First-principles data

formula  symmetry  system  theory  K0 [GPa]  measured
NiCuGa  P3m1  -  PET-OMat-S (machine-learned potential)  129  -
antifluorite Na2S  -  biaxial ε∥ = -1%, (001) plane  DFT-PBEsol  32  unstrained Na2S (antifluorite, Fm-3m): bulk modulus = 49.4 GPa (isothermal, literature value used as model input)
BeZnS2  P-4m2  -  PET-OMat-S (machine-learned potential)  80  -
CaCuN  P6_3/mmc  -  DFT-PBEsol  109  -